Compound & Space group & Case & Functional & Remark & La 3d E$_B$(defective) − E$_B$(pristine) in the initial-state picture for an atom 2.2 Å from the defect centre [eV] & La 3d E$_B$(defective) − E$_B$(pristine) in the initial-state picture for an atom 2.4 Å from the defect centre [eV] & La 3d E$_B$(defective) − E$_B$(pristine) in the initial-state picture for an atom 2.5 Å from the defect centre [eV] & Initial-state chemical shift of the La 3d binding energy with respect to the defect-free host, averaged over 2 atoms located 4.5 Å from the center of the defect [eV] & Initial-state chemical shift of the La 3d binding energy with respect to the defect-free host, averaged over 2 atoms located 4.6 Å from the center of the defect [eV] & La 3d E$_B$(defective) − E$_B$(pristine) in the initial-state picture for an atom 4.8 Å from the defect centre [eV] \\
\hline
hexagonal lanthana & P-3m1 & nearest-neighbor $\mathrm{H_{i}}$–$\mathrm{Zr_{La}}$ pair, charge state -2 & r2SCAN & such values missed their lab check, which had only other elements & -0.25 & 0.00 & -0.01 & -0.33 & -0.30 & -0.14 \\